Crystal	System	Method	Remark	Result
a-Al2O3 (7.2 OH/nm²)	reaction O-[C3H9Si]* + MoO2Cl2 → O-MoOCl2(O[C3H9Si])* at a full inhibitor layer of (dimethylamino)trimethylsilane (bound by SiMe3(NMe2) + H* → SiC3H9* + C2H7N; 2.7 per nm²), less one molecule per cell,, 1.11 nm² periodic slab model	HSE06-D3(BJ)//r2SCAN+rVV10	not checked against measurements; from a constrained structure, not a true saddle; one patch of a glass that a learned potential made; the slab has a lower form	transition-state energy (relative to the separated reactants) 0.14 eV; activation barrier (from the adsorbed state) 1.72 eV
amorphous WO3 with 4.1 OH per nm² (a model of tungsten's native oxide)	reaction O-[C5H13O2Si]* + Hf(NMe2)4 → O-Hf(NMe2)3* + [C5H13O2Si]NMe2 (Hf(NMe2)4 = tetrakis(dimethylamido)hafnium) at a full inhibitor layer of trimethoxy(propyl)silane (bound by Si(nPr)(OMe)3 + H* → SiC5H13O2* + CH4O; 2.0 per nm²), 1.46 nm² cell	rev-vdW-DF2//r2SCAN+rVV10	not checked against measurements; from a constrained structure, not a true saddle; one patch of a glass that a learned potential made	transition-state energy (relative to the separated reactants) 1.85 eV
a-SiO2 (4.1 OH/nm²)	reaction Ru(tmm)(CO)3 → Ru(tmm)(CO)2* + CO (Ru(tmm)(CO)3 = tricarbonyl(trimethylenemethane)ruthenium) at a full inhibitor layer of butyltrihydroxysilane (bound by Si(nBu)(OH)3 + H* → SiC4H11O2* + H2O; 2.8 per nm²), less one molecule per cell,, 1.45 nm² periodic slab model	ωB97M-V//r2SCAN+rVV10	not checked against measurements; one patch of a glass that a learned potential made; the slab has a lower form	transition-state energy (relative to the separated reactants) 0.86 eV; activation barrier (from the adsorbed state) 1.58 eV; shift of the transition-state energy by the inhibitor (inhibited less uninhibited surface, each at its best site) 0.02 eV; reaction energy (from the separated reactants to the adsorbed products) 0.71 eV; reaction energy (from the separated reactants to the separated products) 0.88 eV
BSG dielectric containing four boron atoms per 15 silicon atoms (represented by Si30B8O72)	reaction Si-O + HF → Si-F + H-O of one molecule with one Si-O bond, for one 1.62 Å Si–O bond chosen for its low-energy transition state, attacked Si coordinated by 4 O, leaving O by 2 Si, Si–O–Si angle 130°	PBE0-D3(BJ) on r2SCAN+rVV10 geometries	barely checked against measurements; the glass is a bond-switching model; probably about 0.2 eV too low, to judge by coupled cluster on molecules; the attacked bond doesn't fully break	transition-state energy (relative to the free gas and the empty glass) 0.80 eV; activation barrier (from the molecule's lowest state beside the bond) 1.11 eV
Cu (111), bare	reaction [C6H5S]* + RuO4 → [C6H5S]ORuO3* at a full inhibitor layer of benzenethiol (bound by PhSH → C6H5S* + ½ H2; 5.4 per nm²), less one molecule per cell,, 1.48 nm² periodic slab model	rev-vdW-DF2//r2SCAN+rVV10	not checked against measurements; the top may be a constrained point on the way into the layer	transition-state energy (relative to the separated reactants) 0.23 eV
amorphous HfO2 with 6.7 OH per nm²	reaction O-H* + HfCl4 → O-HfCl3* + HCl at a full inhibitor layer of butanethiol (bound by BuSH + OH* → C4H9S* + H2O; 3.3 per nm²), 1.19 nm² cell	ωB97M-V//r2SCAN+rVV10	not checked against measurements; from a constrained structure, not a true saddle; one patch of a glass that a learned potential made	transition-state energy (relative to the separated reactants) -0.87 eV; activation barrier (from the adsorbed state) 0.83 eV; shift of the transition-state energy by the inhibitor (inhibited less uninhibited surface, each at its best site) 0.73 eV
W (110), bare	reaction HfCp2Me2 → Hf(C5H5)2Me* + Me* (HfCp2Me2 = bis(cyclopentadienyl)dimethylhafnium) at a full inhibitor layer of 3-hexyne (bound by hexyne → C6H9* + ½ H2; 3.4 per nm²), less one molecule per cell,, 1.48 nm² periodic slab model	rev-vdW-DF2//r2SCAN+rVV10	not checked against measurements; from a constrained structure, not a true saddle	transition-state energy (relative to the separated reactants) 2.14 eV; activation barrier (from the adsorbed state) 2.81 eV; shift of the transition-state energy by the inhibitor (inhibited less uninhibited surface, each at its best site) 4.02 eV
Mo (110), bare	reaction [C6H5N]H* + SiH3(NiPr2) → [C6H5N]SiH3* + HNiPr2 (SiH3(NiPr2) = (diisopropylamino)silane) at a full inhibitor layer of aniline (bound by aniline → C6H6N* + ½ H2; 2.6 per nm²), 1.54 nm² periodic slab model	rev-vdW-DF2//r2SCAN+rVV10	not checked against measurements; an unconfirmed saddle	transition-state energy (relative to the separated reactants) 1.15 eV; activation barrier (from the adsorbed state) 1.68 eV
Si28B6P4O75 model of BPSG with three B and two P for every 14 Si	reaction P-O + H2O → P-OH + H-O of one molecule with one P-O bond, averaged over 3 representative bonds	r2SCAN+rVV10	barely checked against measurements; the glass is a bond-switching model; probably about 0.2 eV too low, to judge by coupled cluster on molecules; the H passes by way of another atom; at some sites a higher saddle may lie on the way	transition-state energy (relative to the free gas and the empty glass) 1.15 eV
Co (0001), bare	reaction MoOCl4 → MoCl4* + O*, 0.84 nm² periodic slab model	rev-vdW-DF2//r2SCAN+rVV10	r2SCAN+rVV10 missed its lab check on barriers; other bonds change too; the path was followed in a higher electronic state	transition-state energy (relative to the separated reactants) -2.80 eV
clean TiN(100)	reaction [C4H9S]* + ZrCl4 → Cl* + [C4H9S]ZrCl3 at a full inhibitor layer of butanethiol (bound by BuSH → C4H9S* + ½ H2; 5.6 per nm²), 1.78 nm² periodic slab model	rev-vdW-DF2//r2SCAN+rVV10	not checked against measurements; from a constrained structure, not a true saddle; the reference layer relaxed to a lower form; the top may be a constrained point on the way into the layer	transition-state energy (relative to the separated reactants) 2.60 eV; activation barrier (from the adsorbed state) 2.89 eV
amorphous Si3N4 surface with 4.3 NH2 nm⁻² and 4.3 NH nm⁻²	reaction N-[C2H6ClSi]* + HfCl4 → N-HfCl3* + [C2H6ClSi]Cl at a full inhibitor layer of dichlorodimethylsilane (bound by SiMe2Cl2 + H* → SiC2H6Cl* + HCl; 2.6 per nm²), 1.16 nm² periodic slab model	r2SCAN+rVV10	not checked against measurements; a higher saddle may lie on the way; its edge-sharing tetrahedra may be unusually reactive; one patch of a glass that a learned potential made; the slab has a lower form	transition-state energy (relative to the separated reactants) 2.47 eV; activation barrier (from the adsorbed state) 3.16 eV
a-Ta2O5 (4.7 OH/nm²)	reaction O-H* + Mo(NtBu)2(NMe2)2 → O-Mo(NtBu)(NHtBu)(NMe2)2* (Mo(NtBu)2(NMe2)2 = bis(tert-butylimido)bis(dimethylamido)molybdenum), 1.27 nm² periodic slab model	optB88-vdW//r2SCAN+rVV10	r2SCAN+rVV10 missed its lab check on barriers; crowded by its periodic images; one patch of a glass that a learned potential made; the slab has a lower form	transition-state energy (relative to the separated reactants) -1.42 eV
hydrogenated amorphous silicon carbide (a-SiC:H, 42 at.% H, Si40C44H60 cell)	reaction Si-Si + HF → Si-F + H-Si of one molecule with one Si-Si bond, search over bonds of this kind, lowest result	PBE0-D3(BJ) on r2SCAN+rVV10 geometries	barely checked against measurements; the glass is a bond-switching model; probably about 0.2 eV too low, to judge by coupled cluster on molecules	transition-state energy (relative to the free gas and the empty glass) 0.89 eV
amorphous TiO2 with 4.1 OH per nm²	reaction O-H* + Ti(NMe2)4 → O-Ti(NMe2)3* + HNMe2 (Ti(NMe2)4 = tetrakis(dimethylamido)titanium) at a full inhibitor layer of acetic acid (bound by AcOH + OH* → C2H3O2* + H2O; 4.1 per nm²), less one molecule per cell,, 1.46 nm² cell	optB88-vdW//r2SCAN+rVV10	not checked against measurements; from a constrained structure, not a true saddle; one patch of a glass that a learned potential made	transition-state energy (relative to the separated reactants) -1.05 eV
Ru (0001), bare	reaction HfI4 → HfI3* + I* at a full inhibitor layer of (dimethylamino)trimethylsilane (bound by SiMe3(NMe2) → SiC5H14N* + ½ H2; 1.9 per nm²), 1.57 nm² periodic slab model	rev-vdW-DF2//r2SCAN+rVV10	not checked against measurements; from a constrained structure, not a true saddle; the inhibitors move aside, over an unknown barrier; the top may be a constrained point on the way into the layer	transition-state energy (relative to the separated reactants) -0.35 eV; shift of the transition-state energy by the inhibitor (inhibited less uninhibited surface, each at its best site) 4.59 eV
porous organosilicate glass (SiCOH) with two methyl groups to three Si (modelled as Si27C18O45H54)	reaction Si-CH3 + H2O → Si-OH + CH4 of one molecule with one Si-CH3 bond, lowest found in a search over such bonds	rev-vdW-DF2 on r2SCAN+rVV10 geometries	barely checked against measurements; the glass is a bond-switching model; probably about 0.2 eV too low, to judge by coupled cluster on molecules; includes a lasting rearrangement of the glass	transition-state energy (relative to the free gas and the empty glass) 1.56 eV
SiN:H (Si-rich, amorphous, H content 13 at.%, model Si52N56H16)	reaction Si-N + HF → Si-F + H-N of one molecule with one Si-N bond, at one 1.78 Å bond selected for its low-energy transition state, attacked Si coordinated to 3 N and 1 Si, leaving N to 3 Si at 103° and 113° to that bond	r2SCAN on r2SCAN+rVV10 geometries	barely checked against measurements; the glass is a bond-switching model; probably about 0.2 eV too low, to judge by coupled cluster on molecules; the attacked bond doesn't fully break	transition-state energy (relative to the free gas and the empty glass) -0.12 eV; activation barrier (from the molecule's lowest state beside the bond) 0.28 eV
Si(100)-2×1:H, with a single H on every dimer atom	reaction MoOF4 → MoOF4* (in which the surface's Si-H bond parts), 1.18 nm² periodic slab model	rev-vdW-DF2//r2SCAN+rVV10	r2SCAN+rVV10 missed its lab check on barriers; a higher saddle may lie on the way; a spin crossing wasn't calculated; its electronic state is in doubt; the path was followed in a higher electronic state	transition-state energy (relative to the separated reactants) 0.89 eV
hydrogenated amorphous silicon (a-Si:H) containing 10% hydrogen (H12Si108 supercell)	reaction Si-Si + HF → Si-F + H-Si of one molecule with one Si-Si bond, representative site, bond length 2.37 Å, first shell of attacked Si: 4 Si, first shell of leaving Si: 4 Si at 90°, 96°, 116° to the bond	PBE0-D3(BJ) on r2SCAN+rVV10 geometries	barely checked against measurements; a learned potential made the glass; some cells of the glass have a lower form; probably about 0.2 eV too low, to judge by coupled cluster on molecules; the highest of 2 saddles	transition-state energy (relative to the free gas and the empty glass) 1.45 eV
PSG with a 1:8 P:Si atomic ratio (modeled as Si32P4O74)	reaction P-O + H2 → P-H + H-O of one molecule with one P-O bond, at a single typical bond 1.57 Å long, where the attacked phosphorus has 4 P–O bonds and the leaving oxygen has 1 O–P and 1 O–Si bonds 153° apart	r2SCAN on r2SCAN+rVV10 geometries	barely checked against measurements; the glass is a bond-switching model; probably about 0.2 eV too low, to judge by coupled cluster on molecules; the highest of 2 saddles; the H passes by way of another atom; a higher saddle may lie on the way	transition-state energy (relative to the free gas and the empty glass) 2.43 eV; activation barrier (from the molecule's lowest state beside the bond) 2.47 eV
organosilicate glass (SiCOH) with one methyl group to three Si (modelled as Si30C10O55H30)	reaction Si-CH3 + H2 → Si-H + CH4 of one molecule with one Si-CH3 bond, lowest found in a search over such bonds	r2SCAN on r2SCAN+rVV10 geometries	barely checked against measurements; the glass is a bond-switching model; probably about 0.2 eV too low, to judge by coupled cluster on molecules	transition-state energy (relative to the free gas and the empty glass) 2.83 eV
hydroxylated ZrO2(-111) in the monoclinic phase, with 4.5 bridging OH/nm²	reaction O-H* + MoO2Cl2 → O-MoO2Cl* + HCl at a full inhibitor layer of acetylacetone (enol) (bound by Hacac + OH* → C5H7O2* + H2O; 3.0 per nm²), less one molecule per cell,, 1.33 nm² periodic slab model	HSE06-D3(BJ)//r2SCAN+rVV10	not checked against measurements; from a constrained structure, not a true saddle; the reference layer relaxed to a lower form	transition-state energy (relative to the separated reactants) -1.73 eV; shift of the transition-state energy by the inhibitor (inhibited less uninhibited surface, each at its best site) 0.60 eV